DFT results

GGA-PBEsol gives the (001) surface of eta-AuSn4 (space group Ccce, #68) (t_film = 6.5 Å) a surface energy of 0.58 J/m2.

SevenNet-0+D3(BJ) (machine-learned potential) predicts that the (100) surface of MgZn2O3 (space group Cmc21, #36) (t_film = 4.9 Å) has a surface energy of 1.23 J/m2.

optB86b-vdW predicts that the (001) surface of CaCl2-type CaBr2 (t_film = 6.5 Å) (remark: doubtful: it includes the strain energy of another functional's geometry) has a surface energy of 0.50 J/m2.

PET-OMat-S (machine-learned potential) gives the (110) surface of CoAgAl2 (space group P4/mmm, #123) (t_film = 6.1 Å) a surface energy of 1.35 J/m2.

GGA-PBEsol predicts that the (010) surface of PdNi3 (space group P21/m) (3.6 Å film) has a surface energy of 2.27 J/m2.

GGA-PBEsol gives the (100) surface of BaNiS2 (space group P4/nmm, #129) (t_film = 8.7 Å) a surface energy of 0.73 J/m2.

revPBE gives the (111) surface of Fe3Ge (space group Pm-3m, #221) (t_film = 6.2 Å) (remark: doubtful: it includes the strain energy of another functional's geometry) a surface energy of 1.32 J/m2.

GGA-PBEsol gives the (100) surface of Ni2B (space group I4/mcm, #140) (t_film = 7.4 Å) a surface energy of 3.11 J/m2.

MACE-MPA-0 (machine-learned potential) gives the (001) surface of ZnSiO3 (space group C2/m) (22.1 Å film) a surface energy of 0.67 J/m2.

PBE+D3 gives the (100) surface of α-CdSO4 (t_film = 9.8 Å) (remark: doubtful: it includes the strain energy of another functional's geometry) a surface energy of 0.53 J/m2.

GGA-PBE predicts that the (100) surface of Cu3BrI2 (space group Imm2, #44) (t_film = 4.2 Å) has a surface energy of 0.05 J/m2.

GGA-PBEsol predicts that the (11-20) surface of Cr2NCl (space group P3m1, #156) (t_film = 9.4 Å) (remark: doubtful) has a surface energy of 1.00 J/m2.

GGA-PBE predicts that the (110) surface of Ti (space group Fm-3m, #225) (t_film = 4.3 Å) (remark: doubtful: it includes the strain energy of another functional's geometry) has a surface energy of 1.85 J/m2. When Ti (phase not stated) is measured, the mean surface energy is 1.69 J/m² (at melting point).

GGA-PBEsol gives the (110) surface of MoFePt2 (space group P4/mmm, #123) (t_film = 3.8 Å) a surface energy of 2.59 J/m2.

GGA-PBE predicts that the (100) surface of In3PAsSb (space group Imm2) (10.9 Å film) (remark: doubtful: it includes the strain energy of another functional's geometry) has a surface energy of 0.43 J/m2.

PET-MAD-S 1.6 (machine-learned potential) predicts that the (10-10) surface of RbC8 (space group P6/mmm) (8.6 Å film) has a surface energy of 2.68 J/m2.